Computed values

compound, case, method, remark, nearest-neighbor distance from the molecule's Mo to surface Si [angstrom], nearest-neighbor distance from the molecule's Cl to surface Ti [angstrom], nearest-neighbor distance from the molecule's O to surface Ti [angstrom], h(Mo) of the precursor above the uppermost heavy atom of the unperturbed layer [angstrom], q_Bader of the adsorbed molecule [e]
clean C54-TiSi2(001) surface, "MoO2Cl2 adsorbed on a full inhibitor layer of acetylacetone (enol) (bound by Hacac → C5H7O2* + H*; 2.6 per nm²), less one molecule per cell,, A = 1.57 nm² per cell", r²SCAN+rVV10, the slab has a lower form, 2.60, 2.37, 1.81, -1.7, -1.38